{"compound": "Pb7S3Se4", "space_group": "C2/m", "system": "bromine substituting for sulfur (site 1 of 2), substituted fraction x = 1/9", "method": "PET-OMat-S (machine-learned potential)", "substitution energy E_sub [eV]": -0.44}
{"compound": "titanium gallium germanide (Ti4GaGe7)", "space_group": "C2", "system": "lead substituting for germanium (site 1 of 5), substituted fraction x = 1/28", "method": "r2SCAN", "substitution energy E_sub [eV]": 1.50}
{"compound": "2H-GaS", "system": "iodine substituting for sulfur, substituted fraction x = 1/16", "method": "r²SCAN+D3(BJ)", "substitution energy E_sub [eV]": 2.17}
{"compound": "AgBiCr2O8", "space_group": "I-4", "system": "W substituting for Cr (site 1 of 2), 1 in 8", "method": "r2SCAN", "remark": "doubtful", "substitution energy E_sub [eV]": -2.04}
{"compound": "barium scandium oxide (Ba2Sc2O5)", "space_group": "Pbam", "system": "phosphorus substituting for oxygen (site 2 of 3), substituted fraction x = 1/20", "method": "r2SCAN", "substitution energy E_sub [eV]": 6.52}
{"compound": "Mg2Sc3MnS8", "space_group": "R-3m", "system": "Bi substituting for Mg, 1 in 4", "method": "r2SCAN", "substitution energy E_sub [eV]": 2.82}
{"compound": "cadmium mercury selenide (Cd2HgSe3)", "space_group": "R3", "system": "magnesium substituting for cadmium (site 2 of 2), substituted fraction x = 1/8", "method": "r2SCAN", "substitution energy E_sub [eV]": -1.38}
{"compound": "Ti-Cr-Mn compound TiCr2Mn", "space_group": "F-43m", "system": "vanadium substituting for chromium (next to 4 Cr and 4 Ti), substituted fraction x = 1/16", "method": "PBEsol", "substitution energy E_sub [eV]": 0.04}
{"compound": "Ba2Ca2PBiO", "space_group": "I4mm", "system": "strontium substituting for barium (6-fold site), substituted fraction x = 1/10", "method": "PET-OMAD-S (machine-learned potential)", "substitution energy E_sub [eV]": -0.08}
{"compound": "D019 Ti3Sn", "space_group": "P63/mmc", "system": "Au substituting for Sn, 1 in 6", "method": "MS-B86bl", "remark": "doubtful: it includes the strain energy of another functional's geometry", "substitution energy E_sub [eV]": 0.24}
{"compound": "anti-ThCr2Si2-type BiLa2O2", "system": "niobium substituting for bismuth, substituted fraction x = 1/5", "method": "vdW-DF-cx", "remark": "doubtful: it includes the strain energy of another functional's geometry", "substitution energy E_sub [eV]": 5.56}
{"compound": "wadsleyite-type Zn2SiO4", "system": "cobalt substituting for silicon, substituted fraction x = 1/4", "method": "r²SCAN+rVV10", "remark": "doubtful: it includes the strain energy of another functional's geometry", "substitution energy E_sub [eV]": 6.28}
{"compound": "titanium platinum sulfide (TiPtS4)", "space_group": "P-3m1", "system": "iron substituting for titanium, substituted fraction x = 1/4", "method": "rev-vdW-DF2", "substitution energy E_sub [eV]": 3.63}
{"compound": "Mg5Zn", "space_group": "R32", "system": "Al substituting for Zn, 1 in 8", "method": "PET-OMAD-S (machine-learned potential)", "substitution energy E_sub [eV]": 0.12}
{"compound": "WMo3CrC5", "space_group": "Amm2", "system": "Co substituting for Cr, 1 in 5", "method": "vdW-DF-C09", "remark": "doubtful: it includes the strain energy of another functional's geometry", "substitution energy E_sub [eV]": 1.61}
{"compound": "Au-In compound Au8In3", "space_group": "C2/m", "system": "tin substituting for indium (next to 11 Au and 1 In), substituted fraction x = 1/9", "method": "r²SCAN+SOC", "remark": "doubtful: it includes the strain energy of another functional's geometry", "substitution energy E_sub [eV]": 0.61}
{"compound": "yttrium zirconium oxide (Y3ZrO)", "space_group": "R-3m", "system": "tungsten substituting for zirconium, substituted fraction x = 1/7", "method": "optB88-vdW", "remark": "doubtful: it includes the strain energy of another functional's geometry", "substitution energy E_sub [eV]": 1.25}
{"compound": "HfB2", "space_group": "P-3m1", "system": "S substituting for B, 1 in 36", "method": "HSE06", "substitution energy E_sub [eV]": 5.55}
{"compound": "Al6N5P", "space_group": "P31m", "system": "C substituting for P, 1 in 6", "method": "r²SCAN+D3(BJ)-ATM", "substitution energy E_sub [eV]": 2.05}
{"compound": "1T-NbSe2", "space_group": "P-3m1", "system": "Ni substituting for Nb, 1 in 9", "method": "rVV10", "substitution energy E_sub [eV]": 2.05}
{"compound": "tantalum nickel silicide (TaNiSi)", "space_group": "R-3m", "system": "aluminum substituting for silicon, substituted fraction x = 1/8", "method": "PET-OMat-S (machine-learned potential)", "substitution energy E_sub [eV]": 0.15}
{"compound": "lithium strontium iridium oxide (LiSr3IrO6)", "space_group": "R-3c", "system": "ruthenium substituting for iridium, substituted fraction x = 1/4", "method": "r2SCAN", "remark": "doubtful", "substitution energy E_sub [eV]": -1.21}
{"compound": "rhombohedral CuScO2", "system": "strontium substituting for scandium, substituted fraction x = 1/7", "method": "HSE06", "remark": "doubtful: it includes the strain energy of another functional's geometry", "substitution energy E_sub [eV]": 4.35}
{"compound": "hafnium telluride (Hf5Te4)", "space_group": "I4/m", "system": "strontium substituting for hafnium (13-fold site), substituted fraction x = 1/15", "method": "N12", "remark": "doubtful: it includes the strain energy of another functional's geometry", "substitution energy E_sub [eV]": 1.65}
{"compound": "pyrite-type PbO2", "space_group": "Pa-3", "system": "cobalt substituting for lead, substituted fraction x = 1/8", "method": "HSE06", "remark": "doubtful: it includes the strain energy of another functional's geometry", "substitution energy E_sub [eV]": 1.67}
{"compound": "magnesium mercury zinc telluride (MgHg2Zn3Te6)", "space_group": "P3m1", "system": "aluminum substituting for mercury (site 2 of 2), substituted fraction x = 1/8", "method": "r2SCAN", "remark": "doubtful", "substitution energy E_sub [eV]": -0.01}
{"compound": "Al6P2AsSb3", "space_group": "P3m1", "system": "Sn substituting for Sb (site 1 of 3), 1 in 12", "method": "rSCAN", "remark": "doubtful: it includes the strain energy of another functional's geometry", "substitution energy E_sub [eV]": 1.16}
{"compound": "Ba3W2O9", "space_group": "R-3c", "system": "Mg substituting for W, 1 in 4", "method": "r²SCAN+rVV10", "substitution energy E_sub [eV]": 9.09}
{"compound": "SnPSe3", "space_group": "P2_1/c", "system": "bismuth substituting for selenium (site 2 of 3), substituted fraction x = 1/24", "method": "r²SCAN+rVV10", "remark": "doubtful: it includes the strain energy of another functional's geometry", "substitution energy E_sub [eV]": 1.26}
{"compound": "In3GaBi4", "space_group": "P-43m", "system": "Zn substituting for Ga, 1 in 4", "method": "AM05", "remark": "doubtful: it includes the strain energy of another functional's geometry", "substitution energy E_sub [eV]": 0.13}
{"compound": "calcium lead sulfide (CaPb4S5)", "space_group": "I4/m", "system": "antimony substituting for lead, substituted fraction x = 1/12", "method": "AM05", "remark": "doubtful: it includes the strain energy of another functional's geometry", "substitution energy E_sub [eV]": 1.53}
{"compound": "Ag-In compound Ag4In5", "space_group": "C2/m", "system": "gallium substituting for indium (10-fold site), substituted fraction x = 1/15", "method": "LDA", "remark": "doubtful: it includes the strain energy of another functional's geometry", "substitution energy E_sub [eV]": -0.02}